Crystal & Case & Method & Remark & Energy of reaction for ligand uptake [eV] \\
\hline
fluorinated w-ZnO(10$\bar{1}$0) (11.9 F/nm²) & reaction Zn(NH3)* + NH3(g) → Zn(NH3)2* at a top Zn atom (originally bonded to 4 F and 1 O), surface area of 1.34 nm² per cell & r2SCAN+rVV10 & not checked against measurements; the surface is metastable, as it has a lower form & -1.44 \\
HfF$_{4}$(100) & reaction HfI* + F* + SiI4(g) → HfI2* + SiFI3(g) at a top Hf atom (originally bonded to 6 F), surface area of 1.52 nm² per cell & HSE06-D3(BJ)//r2SCAN+rVV10 & not checked against measurements; a state may be metastable & -0.08 \\
Cu(111) with an adatom & reaction Cu(CH3COO)* + CH3COOH(g) → Cu(CH3COO)2* + 0.5 H2(g) at the added Cu atom (originally bonded to 3 Cu), surface area of 1.37 nm² per cell & rev-vdW-DF2//r2SCAN+rVV10 & not checked against measurements & -0.53 \\
β-ZrF$_{4}$ ($\bar{1}$11) facet & reaction Zr(hfac)* + F* + Hhfac(g) → Zr(hfac)2* + HF(g) at a top Zr atom (originally bonded to 6 F), surface area of 1.80 nm² per cell & ωB97M-V//r2SCAN+rVV10 & not checked against measurements & 0.10 \\
non-crystalline SiO$_{2}$ with 4.1 F atoms per square nanometre & reaction Si* + F* + HNMe2(g) → Si(NMe2)* + HF(g) at a top Si atom (originally bonded to 3 O and 1 F), surface area of 1.45 nm² per cell & rev-vdW-DF2//r2SCAN+rVV10 & not checked against measurements; a state may be metastable; one patch of a glass that a learned potential made & 0.67 \\
sixfold-coordinated site on ScF$_{3}$(100) & reaction ScI* + F* + HI(g) → ScI2* + HF(g) at a top Sc atom (originally bonded to 6 F), surface area of 1.62 nm² per cell & ωB97M-V//r2SCAN+rVV10 & not checked against measurements & 0.10 \\
fluorine-passivated α-Al$_{2}$O$_{3}$(0001) with 15.3 fluorine atoms per nm² & reaction AlCl* + F* + HCl(g) → AlCl2* + HF(g) at a top Al atom (originally bonded to 3 O and 3 F), surface area of 1.37 nm² per cell & r2SCAN+rVV10 & not checked against measurements; a state may be metastable & 1.34 \\
non-crystalline HfO$_{2}$ with 6.7 F atoms per square nanometre & reaction HfCl2* + F* + HCl(g) → HfCl3* + HF(g) at a top Hf atom (originally bonded to 5 F and 1 O), surface area of 1.19 nm² per cell & HSE06-D3(BJ)//r2SCAN+rVV10 & not checked against measurements; a state may be metastable; one patch of a glass that a learned potential made; the surface is metastable, as it has a lower form & 0.12 \\